Task: estimate the TM result for Al3As2GaN2 (space group P3m1).
Answer: average volume per atom 16.2 Å^3/atom

Task: estimate the MS0 result for HfSb2ScTi2 (space group I4mm).
Answer: DOS near EF (about ±0.4 eV) 0.767 states/eV per atom

Q: What does DFT-PBEsol give for N3Ti2Y (space group P-3m1) (on the lattice of YHf2N3)?
A: The softest optical mode frequency at q = 0 (negative if unstable) is 98.24 cm^-1.

Q: What does LAK give for CsLiMnTe2 (space group I-4m2) (-1.6% biaxial strain in the (001) plane) (remark: not the ground state)?
A: The net spin moment is 1.00 Bohr magnetons per atom.

Q: What does rev-vdW-DF2 give for AlBaGaO4 (space group P1) (remark: doubtful: it includes the strain energy of another functional's geometry)?
A: The ΔEf is -2.82 eV atom⁻¹.

Task: estimate the DFT-r2SCAN result for KLuSe2 (space group P-3m1) (-2% biaxial strain in the (10-10) plane).
Answer: average volume per atom 27.4 Å^3/atom

Task: estimate the DFT-r2SCAN result for Al5AsSb4 (space group Imm2) (remark: without LO-TO splitting).
Answer: highest Γ-point phonon frequency 341 cm^-1

Q: What does DFT-HSE06 give for CaSe3 (space group Pc)?
A: The ΔEf is -1.00 eV atom⁻¹.

Task: estimate the PET-OMAD-S (machine-learned potential) result for YRuAl (space group P-62m).
Answer: ΔEf -0.55 eV atom⁻¹

Q: What does DFT-PBEsol give for Hf2Zr3NbN6 (space group P-6m2) (remark: without LO-TO splitting)?
A: The highest Γ-point phonon frequency is 659 cm^-1.

Q: What does DFT-HSE06 give for As2Ga4InP3 (space group Imm2) (on the lattice of InAl4P3As2)?
A: The mean nearest-neighbor separation is 2.400 angstrom and the avg. NN distance at the Ga site (4 neighbors) is 2.419 angstrom.

Task: estimate the PET-OMAD-S (machine-learned potential) result for Hg6S2Se5Zn (space group R3m).
Answer: GH 14.91 GPa, polycrystalline Young's modulus (Hill) 40.90 GPa, elastic constant C11 76.89 GPa, elastic constant C12 41.69 GPa, elastic constant C13 38.31 GPa and elastic constant C33 88.23 GPa